DFT results

r2SCAN+rVV10 predicts that a nonpolar o-phase (Pbcn) ZrO2 (011) film with 7 layers of metal ions and vacuum on both sides (indexed on a 5.0 × 5.6 × 5.2 Å cell, bare) (remark: not checked against measurements; the Pbcn crystal isn't quite a minimum; it may have no barrier to the lower form; only metastable) has a surface energy (mean of both faces) of 1.88 J/m2 and an energy above the lowest structure found for this film of 28 meV per cation.
LDA on r2SCAN+rVV10 geometries predicts that a free-standing (110) film of 4 cation layers cut from α-PbO2-type (Pbcn) GeO2 (indexed on a 4.3 × 5.3 × 4.8 Å cell, with 2 HF taken up on each face per 33 Å² cell) (remark: not checked against measurements) has a surface energy (mean of both faces, relative to the crystal and free HF at 0 K) of -0.78 J/m2, an energy relative to the bulk rutile (P42/mnm) phase and free HF at 0 K of -107.8 meV per cation, an energy of the crystal that it was cut from relative to the bulk rutile (P42/mnm) phase of 91.3 meV per cation and an energy change from the bare film (per HF taken up, negative if favorable) of -2.361 eV.
r2SCAN+rVV10 gives an unsupported 8-cation-layer Hf0.5Zr0.5O2 (110) slab cleaved from the monoclinic P21/c phase (Hf and Zr in alternate planes, with 1 × (O added as a peroxide) on each face per 38 Å² cell) (remark: not checked against measurements) a surface energy (mean of both faces, relative to the crystal and free O2 at 0 K) of 1.83 J/m2, an energy relative to the bulk monoclinic (P21/c) phase and free O2 at 0 K of 546.7 meV per cation, an energy of the crystal that it was cut from relative to the bulk monoclinic (P21/c) phase of 0.4 meV per cation, an energy change from the bare film (per O added as a peroxide, taking up O2, negative if favorable) of 0.069 eV, a magnitude of the difference between its faces' vacuum levels of 0.09 eV and a change in ionisation energy from the bare film (from the bulk band edge, mean of both faces) of 0.46 eV.
LDA on r2SCAN+rVV10 geometries predicts that an isolated slab with 6 metal-atom layers built from bulk antipolar Pbca HfO2 in the (100) orientation (indexed on a 10.0 × 5.2 × 5.0 Å cell, at -1.5% biaxial strain, bare) (remark: not checked against measurements; it may have no barrier to the lower form; only metastable) has a surface energy (mean of both faces, relative to the equally strained crystal) of 2.35 J/m2, an energy relative to the bulk monoclinic (P21/c) phase without strain of 653.9 meV per cation and a magnitude of the difference between its faces' vacuum levels of 0.35 eV.
DFT (PBEsol) predicts that titanium mononitride (112) (Fm-3m, cubic) (unreconstructed, vicinal to Ti-ended (111), lowest-energy edge termination in PBEsol at midway chemical potentials, whose least coordinated atom is N with 3 neighbours, with 1.3 more N atoms per period than the crystal and its terraces would have) (remark: not checked against measurements) has a surface energy (chemical potentials midway between the pure elements' limits) of 3.16 J/m2.
Measurements on Co (phase not stated) find a mean surface energy of 1.95 J/m² (at melting point). DFT (PBEsol) predicts that cobalt (6-1-50) (P6_3/mmc, hexagonal) (unreconstructed, terrace ending in a close pair of planes, vicinal to (10-10), lowest-energy edge termination in PBEsol, whose least coordinated atom is Co with 7 neighbours) (remark: not checked against measurements) has a surface energy of 2.85 J/m2.